{"formula": "Sc4Pt3In", "sg": "R-3m, No. 166", "xc": "PBEsol", "calculated VBM–CBM gap [eV]": 0.00}
{"formula": "NiAg2Mn2O6", "sg": "R3, No. 146", "xc": "PBEsol", "calculated VBM–CBM gap [eV]": 0.74}
{"formula": "HfMo2S8", "sg": "P-3m1, No. 164", "xc": "DD-RSH-CAM", "calculated VBM–CBM gap [eV]": 1.06}
{"formula": "Pt5Cu", "sg": "P-62m, No. 189", "case": "+5.4% shear deformation between [0001] and [1-100]", "xc": "HSE06", "calculated VBM–CBM gap [eV]": 0.00}
{"formula": "C5RuSe5", "sg": "C2/c", "xc": "rVV10", "calculated VBM–CBM gap [eV]": 0.96}
{"formula": "V2Mn3CoGe2", "sg": "R3m, No. 160", "xc": "WC", "calculated VBM–CBM gap [eV]": 0.00}
{"formula": "SnGe5", "sg": "Cm", "xc": "AM05", "calculated VBM–CBM gap [eV]": 0.00}
{"formula": "FeB-type MnB", "sg": "Pnma", "case": "+1.5% biaxial strain in the (010) plane", "xc": "SCAN", "calculated VBM–CBM gap [eV]": 0.00, "experiment": "unstrained MnB (Pnma): band gap 0 eV (a metal, no gap)"}
{"formula": "Hf2CoAl3", "sg": "Cmmm, No. 65", "case": "fixed Ti2CoAl3 cell", "xc": "LDA", "calculated VBM–CBM gap [eV]": 0.00}
{"formula": "ordered Mg0.25Zn0.75Se", "sg": "P-43m, No. 215", "xc": "HSE06", "calculated VBM–CBM gap [eV]": 2.60}
{"formula": "BaBiAsO6", "sg": "P312", "xc": "mTASK", "calculated VBM–CBM gap [eV]": 2.83}
{"formula": "Cr2TaNbC4", "sg": "Imma", "case": "Imma order with 62% unlike pairs", "xc": "HSE06", "remark": "not the ground state", "calculated VBM–CBM gap [eV]": 0.00}